Crystal, Space group, Functional, Calculated minimum direct energy gap [eV]
Cs2GdLaO4, P-3m1, HSE06 hybrid DFT, 4.25